At the optB88-vdW level, a Ta_i^0 center in Ta4SnC2As (space group P-6m2, #187) (32-atom cell, from the pure elements) (remark: doubtful: it includes the strain energy of another functional's geometry) shows a formation enthalpy of 5.97 eV.
According to PBEsol, a (101)-oriented NaPoSe2 surface (space group I4_1/amd, #141) (10.7 Å film) has a surface energy per unit area of 0.25 J m⁻².
At the r2SCAN level, Na substituting for Pt (site 3 of 3) in Pt3Al (space group P4/mbm) (1 in 24) shows a lattice parameter a of 5.471 angstrom, a unit-cell edge length c of 7.925 angstrom and a relative change in volume per atom of 0.543 %.
According to r²SCAN0, a Br_O center in BaSc2O4 (space group I4_1/amd, #141) (1 in 16) (remark: doubtful: a hybrid seldom loses a moment, so this one has probably kept a false state from its start) has a calculated largest energy gap near the Fermi level of 4.195 eV, a calculated HOMO-LUMO energy gap ΔEHL of 0.000 eV, a total spin magnetic moment of the cell of 0.000 Bohr magnetons and a maximum atom-resolved spin moment of 0.000 Bohr magnetons.